DFT results

r2SCAN on HSE06 geometries run on monoclinic HfO2 (P21/c), C on O's site next to S on O's site, charge +1, spin 1/2, on the O site with 3 Hf at a mean 2.08 Å and the O site with 3 Hf at a mean 2.08 Å, about C1 symmetry, nucleus: S with 1 C at 1.72 Å and 4 Hf at 2.42 to 3.06 Å, part of the defect, 1.72 Å from the atom with the most spin (remark: the isotropic part lacks core polarization) finished: isotropic hyperfine parameter a for ³³S = 2.66 MHz, anisotropic ³³S hyperfine parameter b (A∥ = a + 2b) = 9.67 MHz